Simulation summary

Task: estimate the r2SCAN+D3(BJ) result for a sheet of BiSiTe3 (space group R-3) (2 monolayers).
Answer: mean electron mass 0.13 electron masses